Simulation summary

Q: What does r²SCAN+rVV10 give for fluorite-type CoSi2?
A: The N(E) within ~0.4 eV of E_F is 0.299 states/eV per atom.

Task: estimate the HSE06 result for hexagonal ordered Mg0.75Zn0.25O (P-6m2).
Answer: cell length a 3.482 Å, c 8.459 Å, theoretical density 3.782 g/cm³ and average nearest-neighbour interatomic distance 2.010 Å

Task: estimate the r²SCAN+SOC result for hexagonal SnAlHf4C2 (P-6m2).
Answer: atomic volume 16.9 Å^3/atom

Q: What does HSE06 give for rhombohedral Zn4BeS3Te2 (R3m) (-2% biaxial strain in the (10-10) plane)?
A: The atomic volume is 21.9 Å^3/atom.